First-principles data

At the HSEsol level, layered hexagonal ScN (hexagonal wurtzite as starting point) shows a computed band-gap energy of 1.39 eV. Experiment gives ScN (Fm-3m) a band gap of 0.9 eV.

According to PW91, TaNb3As2P2 in Cm, #8 (-2.4% axial strain in the [010] direction) has a computed band-gap energy of 0.00 eV.